At the LDA level, AlGaSe₃ quintuple layer of α-In₂Se₃ type (Se-Ga-Se-Al-Se from the top) (a polar AbBaC stacking with its lattice relaxed independently, compared with the polar form whose tetrahedral metal is at the bottom) (remark: not checked against measurements) shows an energy relative to the polar phase of -2.66 meV per 5-atom cell.
According to PBEsol, an α-In2Se3-type monolayer of In2O3 (in a form with sixfold metals and the middle anion centred (AbCaB), on its own relaxed lattice) (remark: not checked against measurements) has an energy relative to the polar phase of -322.66 meV per 5-atom cell.
According to LDA, an α-In₂Se₃-type monolayer of GaInSe₂Te with Se-Ga-Te-In-Se stacking from the bottom (AbCaB structure with sixfold metals and centred central anion on the polar form's lattice, measured from the polar form whose fourfold metal lies below) (remark: not checked against measurements; rough, as the gap is nearly or fully closed; the gap closes away from the polar form, so it's sensitive to the k-mesh) has an energy relative to the polar phase of 125.66 meV per 5-atom cell.
According to PBEsol, α-In₂Se₃-like monolayer Ga₂Se₃ (at +4% biaxial strain, in a form with both metals fourfold, on the polar form's lattice) (remark: not checked against measurements) has an energy relative to the polar phase of 20.81 meV per 5-atom cell.
At the PBEsol level, an α-In₂Se₃-type monolayer of AlInSeTe₂ with Te-Al-Se-In-Te stacking from the bottom (a polar AbBaC stacking with its lattice relaxed independently, compared with the polar form whose tetrahedral metal is at the bottom) (remark: not checked against measurements; the gap closes away from the polar form, so it's sensitive to the k-mesh) shows an energy relative to the polar phase of 13.02 meV per 5-atom cell.